Simulation summary

We ran HSE06+D3(BJ)//r2SCAN+rVV10 on iron cluster (n = 2) on a bare InP(110) substrate (lowest-energy isomer located, incl. any surface reaction) (remark: the same calculation in r2SCAN+rVV10 missed its lab check; an atom lies within the surface; the lowest form lies wholly beneath the top layer; it reacts with the surface, and a lower structure may well be missing) and found that its binding energy per atom against isolated adatoms (positive if bound) is -0.38 eV and its binding energy per atom against free atoms (positive if bound) is 2.87 eV.
We ran DFT (PBEsol) on Ag(111)-supported Re6 cluster (most stable structure located, not reacted with the substrate) (remark: the same calculation in r2SCAN+rVV10 missed its lab check) and found that its binding energy per atom against isolated adatoms (positive if bound) is 3.61 eV, its energy per atom relative to the bulk metal is 2.70 eV, its binding energy per atom against free atoms (positive if bound) is 6.09 eV, its energy to split into adsorbed clusters of 4 and 2 atoms is 5.73 eV and its energy to split into adsorbed clusters of 3 and 3 atoms is 6.06 eV.
When the W_6 cluster on α-cristobalite SiO2(101) (2.4 OSiMe3/nm², 2.4 OH/nm²) (most stable structure located, not reacted with the substrate) is calculated with rev-vdW-DF2 (remark: the same calculation in r2SCAN+rVV10 missed its lab check; may include a change of the surface itself; an atom lies within the surface; includes the cost of raising sunken adatoms to the surface; rests on an intact structure that is metastable against reacting with the surface; the program warned about an electronic state), the binding energy per atom against isolated adatoms (positive if bound) is 4.76 eV and the energy to detach one atom as an isolated adatom is 6.16 eV.
When Ti_2/ML-MoSe2 (ML = monolayer) (most stable structure located, not reacted with the substrate) is calculated with rev-vdW-DF2 (remark: the same calculation in r2SCAN+rVV10 missed its lab check), the binding energy per atom against isolated adatoms (positive if bound) is 0.61 eV, the energy to detach one atom as an isolated adatom is 1.22 eV, the energy per atom relative to the bulk metal is 2.59 eV and the binding energy per atom against free atoms (positive if bound) is 2.79 eV.
When 3-atom Sn cluster on H-passivated Si(111) with one H per surface Si atom (most stable structure located, not reacted with the substrate) is calculated with r2SCAN+rVV10 (remark: this method missed its lab check; the intact adatom is only metastable; rests on an intact structure that is metastable against reacting with the surface), the binding energy per atom against isolated adatoms (positive if bound) is 1.27 eV and the energy to detach one atom as an isolated adatom is 2.24 eV.
We ran RPBE on Mo(110)-supported Fe2 cluster (most stable structure located, not reacted with the substrate) (remark: the same calculation in r2SCAN+rVV10 missed its lab check) and found that its binding energy per atom against isolated adatoms (positive if bound) is 0.12 eV, its energy to detach one atom as an isolated adatom is 0.24 eV, its energy per atom relative to the bulk metal is 0.38 eV and its binding energy per atom against free atoms (positive if bound) is 3.89 eV.
When Ir_3 cluster on Ge(100)-(2×1) with H on both dimer atoms, one apiece (lowest-energy isomer located, incl. any surface reaction) is calculated with DFT (PBEsol) (remark: the same calculation in r2SCAN+rVV10 missed its lab check; it reacts with the surface, and a lower structure may well be missing), the binding energy per atom against isolated adatoms (positive if bound) is 0.72 eV and the energy per atom relative to the bulk metal is 1.00 eV.
When Au_6 on clean rutile TiO2(110) (most stable structure located, not reacted with the substrate) is calculated with r2SCAN+rVV10 (remark: this method missed its lab check; depends on the slab's thickness), the binding energy per atom against isolated adatoms (positive if bound) is 1.53 eV, the energy to detach one atom as an isolated adatom is 1.56 eV, the energy per atom relative to the bulk metal is 1.25 eV, the binding energy per atom against free atoms (positive if bound) is 2.57 eV, the energy to split into adsorbed clusters of 4 and 2 atoms is 0.73 eV and the energy to split into adsorbed clusters of 3 and 3 atoms is 1.61 eV.